According to SOGGA11, K$_{2}$SrSiO$_{4}$ (space group I$\bar{4}$2m, no. 121) has a lowest q = 0 optical phonon frequency ν$_{opt}$ (minus sign if imaginary) of 34.18 1/cm.
According to SevenNet-l3i5 (machine-learned potential), NaZnSO4F (space group C2/c) has a lowest q = 0 optical phonon frequency ν$_{opt}$ (minus sign if imaginary) of 23.53 1/cm.
At the HSE06 level, Mg$_{3}$Cu$_{2}$In intermetallic (space group P4/mmm, no. 123) (ε$_{biax}$ = -1.5% in the (001) plane) (remark: doubtful: this method may have relaxed the cell to another structure than the given one) shows a lowest q = 0 optical phonon frequency ν$_{opt}$ (minus sign if imaginary) of 65.73 1/cm.
At the PBEsol level, the beryllium cadmium oxide BeCdO$_{2}$ (space group Pmn2$_{1}$, no. 31) shows a lowest q = 0 optical phonon frequency ν$_{opt}$ (minus sign if imaginary) of 68.14 1/cm.
According to r2SCAN, V$_{2}$Pd$_{5}$Pt intermetallic (space group I4/mmm, no. 139) (remark: not the ground state) has a lowest q = 0 optical phonon frequency ν$_{opt}$ (minus sign if imaginary) of 48.95 1/cm.
According to PBEsol, ordered Si$_{0.5}$Ge$_{0.5}$O$_{2}$ (space group P2$_{1}$2$_{1}$2, no. 18) has a lowest q = 0 optical phonon frequency ν$_{opt}$ (minus sign if imaginary) of 233.2 1/cm, a Tr(κ$_{L}$)/3 at room temperature of 26.48 W/m·K and an average lattice thermal conductivity of the isotopically pure crystal at room temperature of 27.42 W/m·K.
At the MACE-MPA-0 (machine-learned potential) level, ordered HfTa$_{0.5}$Nb$_{0.5}$N$_{2}$ (space group P3m1, no. 156) shows a lowest q = 0 optical phonon frequency ν$_{opt}$ (minus sign if imaginary) of 90.00 1/cm.
At the PBEsol level, TlInCd$_{2}$F$_{4}$Cl$_{2}$ (space group I4mm, no. 107) shows a lowest q = 0 optical phonon frequency ν$_{opt}$ (minus sign if imaginary) of 45.69 1/cm, an ε$_{∞}$ (isotropic average) of 3.774 and a direction-averaged n(0) of 1.943.
According to r2SCAN, the actinium indium sulfide AcInS$_{2}$ (space group P2$_{1}$/m, no. 11) has a lowest q = 0 optical phonon frequency ν$_{opt}$ (minus sign if imaginary) of 46.85 1/cm, an ε$_{∞}$ (isotropic average) of 8.490 and a direction-averaged n(0) of 2.914.
According to PET-MAD-S 1.6 (machine-learned potential), the francium cadmium telluride Fr$_{2}$CdTe$_{2}$ (space group Ibam, no. 72) has a lowest q = 0 optical phonon frequency ν$_{opt}$ (minus sign if imaginary) of 27.96 1/cm.
At the r2SCAN level, the lead silicide PbSi$_{3}$ (space group C2/m, no. 12) shows a lowest q = 0 optical phonon frequency ν$_{opt}$ (minus sign if imaginary) of 37.12 1/cm.
According to HSE06, YGaOSe$_{2}$ (space group P4/nmm, no. 129) has a lowest q = 0 optical phonon frequency ν$_{opt}$ (minus sign if imaginary) of -128.3 1/cm.
At the r2SCAN level, PbCd5Se6 (space group C2/m) (on the lattice of PbSn5Se6) (remark: doubtful: a control may not isolate what it is meant to, or may not be quite as described) shows a lowest q = 0 optical phonon frequency ν$_{opt}$ (minus sign if imaginary) of -49.84 1/cm.
At the PBEsol level, the nickel copper arsenide NiCuAs$_{2}$ (space group P$\bar{3}$m1, no. 164) shows a lowest q = 0 optical phonon frequency ν$_{opt}$ (minus sign if imaginary) of 105.3 1/cm.
According to MACE-MPA-0 (machine-learned potential), TaVSn intermetallic (space group Imma, no. 74) (using the TaVGa cell parameters) has a lowest q = 0 optical phonon frequency ν$_{opt}$ (minus sign if imaginary) of 44.39 1/cm.
According to GFN1-xTB (tight binding), Al3P2As (space group I-4m2) has a lowest q = 0 optical phonon frequency ν$_{opt}$ (minus sign if imaginary) of 82.00 1/cm.
According to r2SCAN, Co$_{3}$TlAl$_{2}$ intermetallic (space group P4/mmm, no. 123) (using the Co$_{3}$GeAl$_{2}$ cell parameters) has a lowest q = 0 optical phonon frequency ν$_{opt}$ (minus sign if imaginary) of 123.3 1/cm.
According to PBEsol, the indium gallium selenide InGa$_{2}$Se$_{2}$ (space group R3m, no. 160) has a lowest q = 0 optical phonon frequency ν$_{opt}$ (minus sign if imaginary) of 71.73 1/cm.
According to r2SCAN, L12 FePd$_{3}$ (space group Pm$\bar{3}$m, no. 221) (external pressure of 7.5 GPa) has a lowest q = 0 optical phonon frequency ν$_{opt}$ (minus sign if imaginary) of 143.0 1/cm.
According to r2SCAN, the magnesium scandium hafnium nitride MgSc$_{2}$HfN$_{4}$ (space group P2/m, no. 10) (+2% uniaxial strain parallel to [100]) has a lowest q = 0 optical phonon frequency ν$_{opt}$ (minus sign if imaginary) of 113.4 1/cm.
According to PET-OMat-S (machine-learned potential), ordered Mg$_{0.75}$Hg$_{0.25}$Te (space group P$\bar{4}$3m, no. 215) (+3% uniaxial strain parallel to [001]) has a lowest q = 0 optical phonon frequency ν$_{opt}$ (minus sign if imaginary) of 31.78 1/cm.
At the PBEsol level, potassium bromide (space group P4$_{2}$/mnm, no. 136) shows a lowest q = 0 optical phonon frequency ν$_{opt}$ (minus sign if imaginary) of 14.00 1/cm, an ε$_{∞}$ (isotropic average) of 2.036, a direction-averaged n(0) of 1.427 and a refractive index difference n$_{e}$ − n$_{o}$ of 0.003. Experimentally, KBr (Fm-3m) has an electronic permittivity of 2.35 (squared refractive index extrapolated from visible to infinite wavelength) and a refractive index of 1.52 (infrared window material).
According to PBEsol, CdBe3S3Se (space group Pmm2) (+1.5% uniaxial strain along [100]) has a lowest q = 0 optical phonon frequency ν$_{opt}$ (minus sign if imaginary) of 65.61 1/cm.
According to PBEsol, VWRhPt intermetallic (space group Pmmm, no. 47) has a lowest q = 0 optical phonon frequency ν$_{opt}$ (minus sign if imaginary) of 112.1 1/cm, a total EPC strength λ of 0.338 and an electron MFP at room temperature of 10.10 nm.
At the PET-OMAD-S+D3(BJ) (machine-learned potential) level, AlInSbBi (space group Pmm2, no. 25) (ε$_{biax}$ = -1.6% in the (010) plane) shows a lowest q = 0 optical phonon frequency ν$_{opt}$ (minus sign if imaginary) of 30.58 1/cm.
At the PBEsol level, the scandium gallium tungsten oxide ScGaWO$_{6}$ (space group P$\bar{3}$1c, no. 163) shows a lowest q = 0 optical phonon frequency ν$_{opt}$ (minus sign if imaginary) of 65.85 1/cm, an ε$_{∞}$ (isotropic average) of 5.710, a direction-averaged n(0) of 2.390 and a refractive index difference n$_{e}$ − n$_{o}$ of -0.224.
According to rVV10, Na$_{2}$TeI$_{6}$ (space group P$\bar{3}$1m, no. 162) has a lowest q = 0 optical phonon frequency ν$_{opt}$ (minus sign if imaginary) of 18.74 1/cm.
According to PET-MAD-S 1.6 (machine-learned potential), BaMgPd$_{2}$Zn intermetallic (space group I$\bar{4}$m2, no. 119) has a lowest q = 0 optical phonon frequency ν$_{opt}$ (minus sign if imaginary) of 85.55 1/cm.
According to PBEsol, ordered ZnS$_{0.75}$Se$_{0.25}$ (space group Cm, no. 8) has a lowest q = 0 optical phonon frequency ν$_{opt}$ (minus sign if imaginary) of 61.07 1/cm, an ε$_{∞}$ (isotropic average) of 6.317 and a direction-averaged n(0) of 2.513.
At the MACE-MPA-0+D3(BJ) (machine-learned potential) level, the cesium thallium vanadium selenide Cs$_{2}$TlVSe$_{4}$ (space group I$\bar{4}$2m, no. 121) shows a lowest q = 0 optical phonon frequency ν$_{opt}$ (minus sign if imaginary) of 26.64 1/cm.
According to r2SCAN, Cr$_{3}$Ru intermetallic (space group Immm, no. 71) has a lowest q = 0 optical phonon frequency ν$_{opt}$ (minus sign if imaginary) of 142.2 1/cm.
According to r2SCAN, ordered Ga$_{2}$Te$_{1.5}$Se$_{1.5}$ (space group P1, no. 1) (external pressure of 8 GPa) has a lowest q = 0 optical phonon frequency ν$_{opt}$ (minus sign if imaginary) of 43.57 1/cm, an ε$_{∞}$ (isotropic average) of 9.346 and a direction-averaged n(0) of 3.057.